Calculated properties

Within DFT-HSE06, Ni2ZrSi2 in I4/mmm (-0.75% uniaxial strain along [001]) is found to have a calculated band gap of 0.0 eV.

Within DFT-r2SCAN, SnSr2O2Se2 in C2/m is found to have a calculated band gap of 2.3 eV.